According to DFT (r2SCAN), TaWIr6 [P-6m2] has a unit-cell edge length a of 5.527 Å, a c of 4.420 Å, a mass per unit volume of 21.56 g/cm^3 and a ⟨dNN⟩ of 2.719 Å.
According to r2SCAN+D3(BJ), RhPd [I41/amd] has a mean atomic volume of 14.1 A^3/atom.
According to DFT (r2SCAN), TiPtRu₂ [P4/mmm] has an electron-phonon resistivity at 300 K of 20.0 μΩ-cm.
According to DFT (PBEsol), Zn₃S₂Te [P3m1] has a bulk elastic modulus of 65 GPa.
According to DFT (PBEsol), BaPbF6 [R-3] (+2.25% shear strain between [1-100] and [0001]) (remark: without LO-TO splitting) has an ω_max(Γ) of 497 1/cm.
According to PET-MAD-S 1.6+D3(BJ) (machine-learned potential), BeZnSn₂N₄ [I-4] (remark: without LO-TO splitting) has an ω_max(Γ) of 679 1/cm.
According to optB86b-vdW, Pb₃Sn₂SeTe₄ [I4mm] (under 6 GPa pressure) has a mean atomic volume of 29.2 A^3/atom.
According to PBEsol+D3(BJ), BaCa2Bi2 [P-3m1] has a computed band-gap energy of 0.96 eV.